Simulation summary

| Crystal | Space group | System | Functional | Remark | Result | experimental value |
|---|---|---|---|---|---|---|
| KScMo$_2$O$_8$ | P$\bar{3}$m1 | - | HSE06 | - | calculated band gap 5.19 eV | - |
| cubic antiperovskite Mg$_3$SbN | - | - | HSE06 | - | lattice thermal conductivity along the most conductive direction at room temperature from the Boltzmann transport equation with HSE06 8.85 W/m·K | - |
| AgTa$_3$O$_8$ | P2$_1$/c | - | r2SCAN | - | formation energy -2.73 eV per atom | - |
| As$_4$Te$_3$ | R$\bar{3}$m | - | r2SCAN+rVV10, with independent particles | - | imaginary refractive index k of the film at 193 nm 1.64; thin-film refractive index (n) at λ = 193 nm 1.02 | - |
| Mg$_2$GaSbN$_4$ | Pmn2$_1$ | - | r2SCAN, of the electrons alone, at long wavelengths | - | optical anisotropy Δn 0.136; refractive index n 2.268 | - |
| Y3Pd2Au3 | P4/mmm | - | Meep, on r2SCAN | - | wire-grid polarizer extinction ratio at 248 nm 33.2 dB; WGP transmittance at 248 nm 45 % | - |
| CaY2Se2S2 | Pnma | - | a fit to the RPA's screening (on r2SCAN's bands) | - | screening parameter μ 1.25 Å⁻¹ | - |
| Cr$_2$F$_5$ | C2/c | - | r2SCAN+rVV10 with the gap of HSE06, with independent particles | - | imaginary refractive index k of the film at 193 nm 0.06; thin-film refractive index (n) at λ = 193 nm 1.61 | - |
| InTaS$_2$ | P$\bar{6}$m2 | (0001)-oriented surface | r2SCAN | - | vacuum work function 3.64 eV | - |
| Hf$_2$PbC | P6$_3$/mmc | - | r2SCAN | - | intrinsic coherence length ξ$_0$ from r²SCAN 2011 nm; r2SCAN London penetration depth λ$_L$ in the clean limit 44 nm; r2SCAN product λ⟨ω²⟩ of EPC constant and mean square phonon frequency 320 meV²; r2SCAN logarithmically averaged phonon energy ħω_log 15.4 meV | - |
| Sr$_3$Ta$_2$O$_8$ | R$\bar{3}$m | - | HSE06 | - | calculated direct band gap 5.74 eV | - |
| CdCrO4 | Cmcm | (011) surface, no spin | r2SCAN+rVV10 | - | surface energy 0.59 J/m2 | - |
| CaLu$_2$O$_4$ | Pnma | - | DD-r2SCANH with spin-orbit coupling | - | calculated band gap 6.43 eV | - |
| Hg2Sn2Sb3P | C2 | - | r2SCAN+rVV10 | - | calculated density 6.77 g/cm^3; energy above the convex hull of competing phases 62 meV/atom; cohesive energy 2.50 eV per atom; electronic density of states at the Fermi level N(E$_F$) 0.01 per eV per atom | - |
| ZrO2 | P42/nmc | - | r2SCAN | - | κ$_L$ along a at room temperature (BTE, r2SCAN) 6.00 W/m·K; lattice thermal conductivity along the b axis at room temperature (BTE, r2SCAN) 6.00 W/m·K; c-axis lattice thermal conductivity at room temperature from the Boltzmann transport equation with r2SCAN 4.35 W/m·K; r2SCAN BTE mean free path Λ$_{50}$ at 50% thermal conductivity accumulation at room temperature 2.9 nm; direction-averaged phonon thermal conductivity of the isotopically pure crystal at room temperature from the Boltzmann transport equation with r2SCAN 5.47 W/m·K; four-phonon scattering fraction for heat-carrying modes at room temperature from the Boltzmann transport equation with r2SCAN 12.7 % | thermal conductivity = 2.5 W/(m K) (tetragonal, ceramic, 293 K, Y2O3-stabilised (Y-TZP)), thermal conductivity = 2.3 W/(m K) (TZP ceramic) |
| Cu5Ge | P-62m | spin-orbit: if heavy | phonons alone in r2SCAN, at 300 K | - | ρ$_{ph}$(300 K) from r2SCAN with any SOC correction 7.26 μΩ·cm; electronic mean free path ℓ at room temperature from r²SCAN, with any spin–orbit coupling correction included 12.3 nm | - |
| ZnBeTe$_2$ | I$\bar{4}$2d | - | r2SCANh | - | formation energy -0.56 eV per atom | - |
| SrAu$_2$Ga$_2$ | P4/nmm | - | r2SCAN | - | formation energy -0.64 eV per atom | - |
| Sc$_3$C$_2$ | R$\bar{3}$m | - | r2SCAN+rVV10, from the Fermi surface | - | ⟨ħω_p⟩ 2.03 eV | - |
| CaNi$_2$Zn$_3$ | P6/mmm | - | Meep, on r2SCAN | - | wire-grid polarizer extinction ratio at 248 nm 15.1 dB; WGP transmittance at 248 nm 39 % | - |
| Ba$_3$MgSn$_3$ | Cmcm | - | r2SCAN | the magnetic order is undecided | maximum on-site magnetic moment 0.07 μB; saturation magnetization 0.02 T; abs(P(E$_F$)) 56 % | - |
| In$_2$Te$_2$S | Imm2 | - | HSE06 | - | lattice thermal conductivity along the a axis at room temperature from the Boltzmann transport equation with HSE06 5.76 W/m·K; κ$_{lat}$ along the b axis at room temperature from the phonon Boltzmann equation in HSE06 2.67 W/m·K; κ$_L$,c (300 K, BTE, HSE06) 2.21 W/m·K; phonon mean free path at 50% cumulative lattice thermal conductivity at room temperature (BTE, HSE06) 46.0 nm; average isotopically pure lattice thermal conductivity at room temperature (BTE, HSE06) 3.58 W/m·K; Γ$_{4ph}$/Γ$_{total}$ of heat-carrying modes (300 K, BTE, HSE06) 24.8 % | - |
| CuCo$_2$(PO$_4$)$_2$ | P2$_1$/c | - | r2SCAN+U | - | maximum on-site magnetic moment 2.55 μB; saturation magnetization 0.00 T; energy gain of the FM state over the most stable alternative spin configuration -4 meV per magnetic atom | - |
| ThNiHg | Cmcm | - | r2SCAN, with independent particles | - | imaginary refractive index k of the film at 248 nm 2.55; thin-film refractive index (n) at λ = 248 nm 1.48 | - |
| pyrochlore Mn$_2$In$_2$O$_7$ | - | gap: G0W0, wavelength: 589, thickness: 30 | r2SCAN+rVV10 | - | calculated Kane parameter E$_p$ for the transition across the lowest direct bandgap 0.78 eV | - |
| Ga$_8$O$_5$(BO$_4$)(BO$_3$)$_3$ | Cm | - | r2SCAN | - | calculated Kane parameter E$_p$ for the transition across the lowest direct bandgap 0.06 eV | - |
| MgAl$_2$GeN$_4$ | I$\bar{4}$2m | temperature: 300 | HSE06 | - | lattice thermal conductivity along the most conductive direction at room temperature from the Boltzmann transport equation with HSE06 94.14 W/m·K; average isotopically pure lattice thermal conductivity at room temperature (BTE, HSE06) 105.07 W/m·K; Γ$_{4ph}$/Γ$_{total}$ of heat-carrying modes (300 K, BTE, HSE06) 1.4 %; phonon mean free path at 50% cumulative lattice thermal conductivity at room temperature (BTE, HSE06) 190.5 nm; lattice thermal conductivity along the a axis at room temperature from the Boltzmann transport equation with HSE06 94.14 W/m·K; κ$_{lat}$ along the b axis at room temperature from the phonon Boltzmann equation in HSE06 94.14 W/m·K | - |
| ZnBeSe$_2$ | I$\bar{4}$2d | - | HSE06 | - | calculated direct band gap 3.60 eV; calculated density 4.86 g/cm^3; energy above the convex hull of competing phases 13 meV/atom | - |
| CuMg$_2$InSe$_4$ | Cm | (11$\bar{1}$)-oriented surface | r2SCAN | - | surface energy 0.43 J/m2 | - |
| Li$_2$ZnSnS$_4$ | Pc | - | r2SCAN | - | G-modulus 20 GPa; Young modulus 52 GPa | - |
| half-Heusler DyNiBi | - | (100)-oriented surface, ISPIN = 1 | r2SCAN | - | vacuum work function 3.41 eV | - |
| ordered Mg$_{0.2}$Zn$_{0.8}$S | P3m1 | - | AMSET without the carriers' screening of phonons (r2SCAN's bands fitted to HSE06's, with spin-orbit coupling) | - | ratio of POP to total scattering rate for electrons in the pristine crystal at T = 600 K 95 %; best-to-worst-axis S²σ ratio at 600 K from AMSET, at the electron concentration that maximizes the best-axis S²σ 2.9; n-type PF_max at 600 K (AMSET, best axis) 3.4 μW/(cm K²); σ (AMSET, n$_e$ = 10¹⁹ cm⁻³, T = 600 K) 69 S/cm; electron mobility at n = 10¹⁹ cm⁻³ and 600 K (AMSET) 43 cm² V⁻¹ s⁻¹ | - |